NbVRh2In (space group I4mm) by HISS => V2Rh2In–Nb2Rh2In mixing energy (I4/mmm endmembers as reference) 8.674 meV atom⁻¹
NbV3Rh4In2 (space group Amm2) by vdW-DF-cx (remark: doubtful: it includes the strain energy of another functional's geometry) => V2Rh2In–Nb2Rh2In mixing energy (I4/mmm endmembers as reference) 20.32 meV atom⁻¹
Nb3VRh4In2 (space group Amm2) by OFR2 (remark: doubtful: it includes the strain energy of another functional's geometry) => V2Rh2In–Nb2Rh2In mixing energy (I4/mmm endmembers as reference) 21.20 meV atom⁻¹